Ge(100)-(2×1), with one H on each dimer atom, band of the bend of GeH bonded to three Ge (2 modes per cell) at the reacting site before the step Ge-H* + SiMe3(NMe2) → Ge-SiMe3* + HNMe2, 1.3 nm² cell; r²SCAN+rVV10; harmonic wavenumber of the lowest mode in the band 552 cm^-1; upper end of the band's harmonic frequency range 557 cm^-1
GaN(0001) with Ga on-top site coverages θ(NH2) = 0.75 and θ(NH3) = 0.25, band of the rock of NH3 bonded to Ga (mixed with the rock of NH2 bonded to Ga; wag of NH2 bonded to Ga; the lower in wavenumber of 2 such; 5 modes per cell), 1.0 nm² cell; r²SCAN+rVV10 (remark: the slab has an unscreened polarization field); harmonic wavenumber of the lowest mode in the band 851 cm^-1; upper end of the band's harmonic frequency range 897 cm^-1; harmonic IR band position for out-of-plane polarization 866 cm^-1; IR frequency in the harmonic approximation, with the E-field along the surface 884 cm^-1
β-Si3N4(0001) covered with NH2 (6.0 nm⁻²) and NH (6.0 nm⁻²), band of the antisymmetric C-H stretch of CH3 bonded to N (the lower in wavenumber of 2 such; 2 modes per cell) at the reacting site after the step N-H* + Hf(NEtMe)4 → N-Hf(NEtMe)3* + HNEtMe, 1.5 nm² cell; r²SCAN+rVV10 (remark: such values missed their lab check in r2SCAN+rVV10; the product may have lower forms); harmonic wavenumber of the lowest mode in the band 2942 cm^-1; upper end of the band's harmonic frequency range 2970 cm^-1; harmonic IR band position for out-of-plane polarization 2943 cm^-1; IR frequency in the harmonic approximation, with the E-field along the surface 2967 cm^-1
hydroxylated (101) face of α-cristobalite SiO2 with 4.9 OH nm⁻² present as single silanols, band of the C-H stretch of CH bonded to two C and Hf (5 modes per cell) at the reacting site before the step O-Hf(C5H5)(NMe2)2* → O-HfH(C5H5)(NMe2)* + MeN=CH2 (earlier: HfCp(NMe2)3 binds at O-H and loses NMe2 as HNMe2), 1.6 nm² cell; r²SCAN+rVV10 (remark: such values missed their lab check in r2SCAN+rVV10); harmonic wavenumber of the lowest mode in the band 3202 cm^-1; upper end of the band's harmonic frequency range 3233 cm^-1
diamond(111), with one H on each top C atom, band of the bend of CH bonded to three C (mixed with the motion of the slab's own bonds; 8 modes per cell) at the reacting site after the step C-H* + MoO2Cl2 → C-MoO2Cl* + HCl, 0.9 nm² cell; r²SCAN+rVV10 (remark: the product may have lower forms); harmonic wavenumber of the lowest mode in the band 1250 cm^-1; upper end of the band's harmonic frequency range 1316 cm^-1
clean (2 × 1) Si(001) surface, band of the bend of SiH bonded to three Si (2 modes per cell) at the reacting site after the step SiH3Cl(g) → SiH2Cl* + H* (at the two atoms of one dimer (bare Si and bare Si)), 2.4 nm² cell; r²SCAN+rVV10 (remark: the product may have lower forms); harmonic wavenumber of the lowest mode in the band 612 cm^-1; upper end of the band's harmonic frequency range 617 cm^-1
hydroxylated α-Al2O3(0001), with 15.3 bridging OH per nm², band of the bend of OH bonded to two Al (mixed with the bend of OH bonded to two Al and Mo; the 2nd highest in wavenumber of 4 such; 5 modes per cell) at the reacting site after the step O-H* + O-MoF5* → (O)2MoF4* + HF (earlier: MoF6 binds at O-H and loses F as HF), 1.4 nm² cell; r²SCAN+rVV10 (remark: such values missed their lab check in r2SCAN+rVV10; the product may have lower forms); harmonic wavenumber of the lowest mode in the band 864 cm^-1; upper end of the band's harmonic frequency range 962 cm^-1; harmonic IR band position for out-of-plane polarization 919 cm^-1; IR frequency in the harmonic approximation, with the E-field along the surface 930 cm^-1
hydroxyl-covered monoclinic HfO2(001) with 7.6 bridged OH groups per nm², band of the antisymmetric C-H stretch of CH3 bonded to Si (6 modes per cell) at the reacting site after the step O-H* + SiMe3(NMe2) → O-SiMe3* + HNMe2, 1.1 nm² cell; r²SCAN+rVV10 (remark: such values missed their lab check in r2SCAN+rVV10; the product may have lower forms); harmonic wavenumber of the lowest mode in the band 3080 cm^-1; upper end of the band's harmonic frequency range 3098 cm^-1; harmonic IR band position for out-of-plane polarization 3088 cm^-1; IR frequency in the harmonic approximation, with the E-field along the surface 3093 cm^-1
Si0.5Ge0.5(100), with OH on each dimer's Si and H on its Ge, on alternate sides of the row, band of the bend of GeH bonded to Ge and two Si (4 modes per cell), 1.2 nm² cell; r²SCAN+rVV10 (remark: one random arrangement of the alloy); harmonic wavenumber of the lowest mode in the band 547 cm^-1; upper end of the band's harmonic frequency range 568 cm^-1